Computed values

SrZn2O3 (space group Cmc21) was studied in DD-r²SCANH with spin-orbit coupling, where its smallest vertical gap relative to the band gap E_g, both from DD-r2SCANH equals 0.00 eV.